{"formula": "Mg3 Se1 Te2", "sg": "#71", "xc": "HLE17", "hole effective mass mh* harmonically averaged over directions [m_e]": 0.588}